DFT results

When the recoil ejection of SiCl from the surface of Si0.5Ge0.5(100)-(2×1) with one H on each dimer atom, then H replaced by Cl at 0.8 per nm² (kick along the outward normal to the group SiCl as a whole, which has 3 Si-Ge bonds to the surface and whose Si lies 1.94 Å below the highest atom, 1.22 nm² cell at 0 K) is calculated with r2SCAN meta-GGA, the mean length of its Si-Ge bonds to the surface before the kick is 2.41 Å, the d_Si–Cl (intragroup, before kick) is 2.08 Å and the pre-recoil total Bader charge of the fragment is 0.17 e.